DFT results

- K₃VSe₄ [Pnma, #62]: r2SCAN+rVV10 formation energy -1.25 eV per atom
- Na₂Ti₄O₉ [P2₁/m, #11]: r²SCAN formation energy -3.07 eV per atom
- CuS₂ [Pbcn, #60]: r²SCAN formation energy -0.09 eV per atom
- Sr₃Au₄Al₄ [I-43m, #217]: r²SCAN formation energy -0.69 eV per atom
- CrNbO₄ [I4₁md, #109]: r2SCAN+U formation energy -2.75 eV per atom
- Zr₉Be₈PbSi₈Bi [P3m1, #156]: r²SCAN formation energy -0.70 eV per atom
- cubic perovskite SrTaO3 [Pm-3m]: r²SCAN formation energy -3.12 eV per atom
- Mg₁₄Cd₁₀Zn₃Se₂₆ [R3m, #160]: r²SCAN formation energy -1.08 eV per atom
- Ca₆PbSiO₂ [Fm-3m, #225]: r²SCAN formation energy -1.70 eV per atom
- BC₃₅N₂ [Cm, #8]: r2SCAN+rVV10 formation energy -0.05 eV per atom
- Sc₂Fe₂Br [P6₃/mmc, #194]: r²SCAN formation energy -0.48 eV per atom
- Cd₇Zn₂₄GeSiTe₃₁ [R3m, #160]: r²SCAN formation energy -0.51 eV per atom
- BeHfTe₃ [Cmc2₁, #36]: HSE06+D3 formation energy -0.65 eV per atom
- Ag2ZnCl4 [Fd-3m]: r²SCAN formation energy -0.94 eV per atom
- ordered Ti₃Si₄Te₀.₅S₀.₅ [Imm2, #44]: r²SCAN formation energy -0.70 eV per atom
- FeGaBSe₄ [I-4, #82]: r²SCAN formation energy -0.38 eV per atom
- ZnGe(BO₃)₂ [R-3, #148]: r²SCAN formation energy -2.16 eV per atom
- Y₂Ta₂WGe₄ [P2₁/c, #14]: r²SCAN formation energy -0.61 eV per atom
- Hf₃Sn₂B₃ [P-6m2, #187]: r²SCAN formation energy -0.70 eV per atom
- V₃(PO₄)₂ [P2₁/c, #14]: r²SCAN formation energy -2.40 eV per atom
- TaWCN [Pmm2, #25]: r²SCAN formation energy -0.72 eV per atom
- Ba₂Pd₅Ge₄ [Cmce, #64]: r²SCAN formation energy -0.71 eV per atom
- Se₂S₇ [P3₁, #144]: r2SCAN+rVV10 formation energy 0.04 eV per atom
- NaBiSiO5 [Pna21]: r²SCAN formation energy -1.89 eV per atom